crystal; system; theory; remark; initial-state contribution to the O 1s binding energy shift from the average over O atoms in the defect-free film [eV]; initial-state O 1s core-level shift (CLS) from the same atom's binding energy in the pristine structure [eV]
a-In-Ga-O (cation ratio In:Ga = 2:1); "O atom (bonded to 2 In and 2 Ga; 2.43 Å from the defect) at interstitial H (charge +1; as a hydroxyl; nearest metals In at 2.5 Å, In at 2.6 Å, In at 2.8 Å, Ga at 2.8 Å and In at 3.1 Å)"; r²SCAN; "not checked against measurements; a learned potential made the glass; without the cell's charged background, about 0.2 eV higher per unit of positive charge; with the core hole its sign may differ"; -0.10; 0.15
amorphous InGaZnO4 generated with a cooling rate of 3 K/ps; "O atom (bonded to 3 In and 1 Ga; 2.88 Å from the defect) at interstitial H (charge +1; as a hydroxyl; nearest metals Ga at 2.4 Å, Zn at 2.5 Å, In at 2.6 Å, In at 3.1 Å and Zn at 3.1 Å)"; r²SCAN; "not checked against measurements; a learned potential made the glass; without the cell's charged background, about 0.2 eV higher per unit of positive charge; with the core hole its sign may differ"; 0.20; 0.14
amorphous multicomponent oxide with In, Ga and Zn cations in a mole ratio of 5:1:6; "O atom (bonded to 1 In and 3 Zn; 3.33 Å from the defect) at an O vacancy with one H 3.3 Å away (charge -1; as H on metal; the missing O was bonded to 2 In and 2 Zn; the metals nearest to the vacant site are In at 1.6 Å, Zn at 1.8 Å, Zn at 2.0 Å, Zn at 2.3 Å and Zn at 3.6 Å)"; r²SCAN; "not checked against measurements; a learned potential made the glass; it may ionize in a larger cell; metals trap two of the electrons, and in HSE06 such forms are almost never as stable as charge +1; without the cell's charged background, about 0.2 eV higher per unit of positive charge; with the core hole its sign may differ"; -0.11; -0.11
amorphous multicomponent oxide with In, Ga and Zn cations in a mole ratio of 1:3:6; "O atom (neighbours Zn at 1.90 Å (which has 4 O), Zn at 1.93 Å (4 O), Zn at 2.06 Å (4 O), Ga at 2.06 Å (5 O); 3.17 Å from the defect) at interstitial H (charge -1; as H on metal; nearest metals Zn at 1.7 Å, Zn at 1.9 Å, Zn at 2.0 Å, Zn at 3.1 Å and Zn at 3.4 Å)"; r²SCAN; "not checked against measurements; a learned potential made the glass; usually not the lowest form at this charge; includes a lasting rearrangement of the glass; without the cell's charged background, about 0.2 eV higher per unit of positive charge; with the core hole its sign may differ"; -0.19; 0.46
amorphous Ga-Zn oxide (Ga:Zn = 2:1); "O atom (bonded to 1 Ga and 2 Zn; to 2 Ga and 2 Zn without the defect; 2.13 Å from the defect) at an O vacancy (charge 0; the missing O was bonded to 2 Ga and 2 Zn; nearest metals Zn at 2.1 Å, Ga at 2.2 Å, Ga at 2.2 Å, Zn at 2.3 Å and Ga at 3.5 Å)"; r²SCAN; "not checked against measurements; a learned potential made the glass; with the core hole its sign may differ"; -0.18; 0.40
amorphous Ga2O3; "O atom (bonded to 3 Ga; 3.48 Å from the defect) at interstitial H (charge +1; as a hydroxyl; nearest metals Ga at 2.5 Å, Ga at 2.5 Å, Ga at 2.8 Å, Ga at 2.9 Å and Ga at 3.2 Å)"; r²SCAN; "not checked against measurements; a learned potential made the glass; includes a lasting rearrangement of the glass; without the cell's charged background, about 0.2 eV higher per unit of positive charge; with the core hole its sign may differ"; 0.33; -0.04
amorphous multicomponent oxide with In, Ga and Zn cations in a mole ratio of 1:4:1; "O atom (bonded to 3 Ga; 3.26 Å from the defect) at an O vacancy (charge 0; the missing O was bonded to 1 In, 1 Ga and 1 Zn; nearest metals Ga at 1.5 Å, In at 1.8 Å, Zn at 2.5 Å, Ga at 3.3 Å and Ga at 3.5 Å)"; r²SCAN; "not checked against measurements; a learned potential made the glass; with the core hole its sign may differ"; 0.21; -0.12
amorphous multicomponent oxide with In, Ga and Zn cations in a mole ratio of 2:1:3; "O atom (bonded to 2 In and 3 Zn; to 1 In and 3 Zn without the defect; 3.54 Å from the defect) at an O vacancy holding one H (charge +1; as H on metal; the missing O was bonded to 1 Ga and 3 Zn; nearest metals Zn at 1.8 Å, Zn at 2.0 Å, Zn at 2.3 Å, Ga at 2.9 Å and Zn at 3.4 Å)"; r²SCAN; "not checked against measurements; a learned potential made the glass; without the cell's charged background, about 0.2 eV higher per unit of positive charge; with the core hole its sign may differ"; -0.27; 0.13
a-Ga-Zn-O (cation ratio Ga:Zn = 5:1); "O atom (bonded to 3 Ga and 1 Zn; to 2 Ga and 1 Zn without the defect; 2.32 Å from the defect) at an O vacancy holding one H (charge -1; as H on metal; the missing O was bonded to 3 Ga; nearest metals Ga at 1.8 Å, Ga at 1.8 Å, Ga at 2.5 Å, Ga at 3.4 Å and Ga at 3.7 Å)"; r²SCAN; "not checked against measurements; a learned potential made the glass; metals trap two of the electrons; without the cell's charged background, about 0.2 eV higher per unit of positive charge; with the core hole its sign may differ"; 0.00; 0.43
amorphous In-Ga-Zn oxide (In:Ga:Zn = 2:3:1); "O atom (bonded to 3 In and 1 Ga; 3.89 Å from the defect) at an O vacancy holding one H (charge +1; as H on metal; the missing O was bonded to 2 In and 2 Ga; nearest metals In at 2.1 Å, Ga at 2.2 Å, Ga at 2.4 Å, In at 2.5 Å and Zn at 2.9 Å)"; r²SCAN; "not checked against measurements; a learned potential made the glass; without the cell's charged background, about 0.2 eV higher per unit of positive charge; with the core hole its sign may differ"; 0.01; 0.03
a-In-Zn-O (cation ratio In:Zn = 5:1); "O atom (bonded to 4 In; 3.06 Å from the defect) at interstitial H (charge -1; as H on metal; nearest metals In at 1.8 Å, In at 2.3 Å, In at 2.4 Å, In at 3.6 Å and In at 3.7 Å)"; r²SCAN; "not checked against measurements; a learned potential made the glass; usually not the lowest form at this charge; includes a lasting rearrangement of the glass; without the cell's charged background, about 0.2 eV higher per unit of positive charge; with the core hole its sign may differ"; 0.25; 0.24
a-In-Zn-O (cation ratio In:Zn = 1:5); "O atom (bonded to 2 In and 2 Zn; 3.48 Å from the defect) at interstitial H (charge -1; as a hydroxyl; nearest metals Zn at 2.0 Å, Zn at 2.3 Å, Zn at 2.5 Å, Zn at 2.5 Å and Zn at 2.8 Å)"; r²SCAN; "not checked against measurements; a learned potential made the glass; it may ionize in a larger cell; metals trap two of the electrons, and in HSE06 such forms are almost never as stable as charge +1; without the cell's charged background, about 0.2 eV higher per unit of positive charge; with the core hole its sign may differ"; 0.65; 0.48